DFT results

With PET-OMat-S (machine-learned potential), we obtain for the (101) surface of La2NiAl4Ge2 (space group I4/mmm) (8.3 Å film) a surface energy of 1.03 J/m^2.
With PET-OMat-S (machine-learned potential), we obtain for monoclinic V2TaN(0 1 0) (space group #12) (6.5-Å-thick slab) a surface energy of 2.16 J/m^2.
Calculations on monoclinic RuGdO4(0 0 1) (space group #14) (10.8-Å-thick slab) with MS-B86bl (remark: not the ground state; doubtful: it includes the strain energy of another functional's geometry) yield a surface energy of 0.63 J/m^2.
Calculations on tetragonal Fe4TaHf5(1 1 0) (space group #123) (8.8-Å-thick slab) with r2SCAN meta-GGA yield a surface energy of 2.41 J/m^2.
With MEAM (force field), we obtain for orthorhombic FeCr2(0 0 1) (space group #69) (11.9-Å-thick slab) a surface energy of 2.28 J/m^2.
With PET-OMAD-S (machine-learned potential), we obtain for the (11-20) surface of ScAgGe (space group P-6m2) (8.6 Å film) a surface energy of 1.34 J/m^2.
Calculations on monoclinic Hf2Te(1 0 0) (space group #12) (15.1-Å-thick slab) with HSE06 hybrid DFT (remark: doubtful: it includes the strain energy of another functional's geometry) yield a surface energy of 0.88 J/m^2.
Calculations on tetragonal BaHAt(1 0 0) (space group #129) (7.1-Å-thick slab) with r²SCAN+SOC (remark: doubtful: it includes the strain energy of another functional's geometry) yield a surface energy of 0.37 J/m^2.
Calculations on orthorhombic NiSi(1 0 0) (space group #59) (8.8-Å-thick slab) with WC (remark: doubtful: it includes the strain energy of another functional's geometry) yield a surface energy of 1.75 J/m^2.
Calculations on the (10-10) surface of W6Ag (space group R-3) (10.3 Å film) with r2SCAN meta-GGA yield a surface energy of 2.82 J/m^2.
Calculations on tetragonal Ga2Y2Mg(1 0 0) (space group #127) (3.7-Å-thick slab) with vdW-DF3-opt2 (remark: doubtful: it includes the strain energy of another functional's geometry) yield a surface energy of 1.39 J/m^2.
With HSE06 hybrid DFT, we obtain for orthorhombic NiRhNb(0 1 0) (space group #38) (3.6-Å-thick slab) (remark: doubtful: it includes the strain energy of another functional's geometry) a surface energy of 2.54 J/m^2.
Calculations on the (101) surface of ThCuPO (space group P4/nmm) (10.5 Å film) with HSE12s+SOC (remark: doubtful: it includes the strain energy of another functional's geometry) yield a surface energy of 1.45 J/m^2.
Calculations on hexagonal Zn3PtSc3Si2(10-10) (space group #189) (22.5-Å-thick slab) with MACE-MPA-0 (machine-learned potential) yield a surface energy of 1.50 J/m^2.
Calculations on orthorhombic ordered CdS0.5Te0.5(1 0 0) (space group #31) (13.1-Å-thick slab) with DFT (PBEsol) yield a surface energy of 0.29 J/m^2.
Calculations on the (110) surface of TaNbMoMn (space group P4mm) (11.0 Å film) with HISS (remark: doubtful: it includes the strain energy of another functional's geometry) yield a surface energy of 3.23 J/m^2.
Calculations on beta-Nb2C(11-20) (space group #162) (10.8-Å-thick slab) with r2SCAN meta-GGA yield a surface energy of 3.36 J/m^2.
Calculations on tetragonal IrRu2Si3(1 0 1) (space group #123) (5.6-Å-thick slab) with mBEEF (remark: doubtful: it includes the strain energy of another functional's geometry) yield a surface energy of 1.97 J/m^2.
With PET-OMat-S (machine-learned potential), we obtain for tetragonal PtFe8(1 0 0) (space group #139) (4.3-Å-thick slab) a surface energy of 2.50 J/m^2.
Calculations on orthorhombic Cu2GeS3(0 1 0) (space group #36) (9.6-Å-thick slab) with SevenNet-0 (machine-learned potential) yield a surface energy of 0.28 J/m^2.
With EAM (force field), we obtain for tetragonal Co3WTi4(1 1 0) (space group #123) (4.3-Å-thick slab) a surface energy of 1.76 J/m^2.
With PET-OMAD-S (machine-learned potential), we obtain for the (101) surface of La3W2N6 (space group I4/mmm) (3.9 Å film) a surface energy of 1.01 J/m^2.
With MACE-MPA-0 (machine-learned potential), we obtain for trigonal Sn3SeTe2(11-20) (space group #164) (6.5-Å-thick slab) a surface energy of 0.39 J/m^2.
Calculations on tetragonal CrRaS2(0 0 1) (space group #129) (9.1-Å-thick slab) with optPBE-vdW (remark: doubtful: it includes the strain energy of another functional's geometry) yield a surface energy of 0.42 J/m^2.
Calculations on hexagonal AlPdLu(10-10) (space group #189) (12.4-Å-thick slab) with r2SCAN meta-GGA yield a surface energy of 1.68 J/m^2.
Calculations on orthorhombic MgBaS2(1 0 0) (space group #62) (7.1-Å-thick slab) with HSE06 hybrid DFT yield a surface energy of 0.55 J/m^2.
Calculations on monoclinic Sn6Au3NiPd2(1 1 0) (space group #12) (8.1-Å-thick slab) with HSE06 hybrid DFT (remark: doubtful: it includes the strain energy of another functional's geometry) yield a surface energy of 0.93 J/m^2.
With HSE06 hybrid DFT, we obtain for the (001) surface of Pt2AuAg8 (space group C2/m) (6.1 Å film) (remark: doubtful: it includes the strain energy of another functional's geometry) a surface energy of 1.30 J/m^2.
With HSE06 hybrid DFT, we obtain for rhombohedral GaNiO3(0 0 1) (space group #148) (8.8-Å-thick slab) (remark: doubtful: it includes the strain energy of another functional's geometry) a surface energy of 0.44 J/m^2.
With HSE06 hybrid DFT, we obtain for tetragonal Al5NiCo4(1 1 0) (space group #123) (8.0-Å-thick slab) (remark: doubtful: it includes the strain energy of another functional's geometry) a surface energy of 2.30 J/m^2.
With r²SCAN+SOC, we obtain for trigonal Bi2Zn2Ca(10-11) (space group #164) (3.5-Å-thick slab) a surface energy of 0.37 J/m^2.
Calculations on tetragonal Sr2RaF6(1 0 0) (space group #139) (4.2-Å-thick slab) with r2SCAN meta-GGA yield a surface energy of 0.49 J/m^2.